formula, system, theory, remark, ΔE_rxn (species adsorbed separately) [eV]
elementary step CH3C(CH2)N* → CH3CN* + CH2* over the Si termination of CoSi2(111) in the presence of preadsorbed cobalt (2.7 atoms/nm²), A = 1.12 nm², optB88-vdW//rev-vdW-DF2, not checked against measurements, 0.62